Simulation summary

When S<sub>2</sub>Se<sub>3</sub>SnTeW<sub>2</sub> in Cm is calculated with DFT (LDA) (remark: doubtful: it includes the strain energy of another functional's geometry), the enthalpy of mixing ΔH<sub>mix</sub> from the Cm end members W<sub>2</sub>SnS<sub>5</sub>Te and W<sub>2</sub>SnSe<sub>5</sub>Te is -2.181 meV/atom.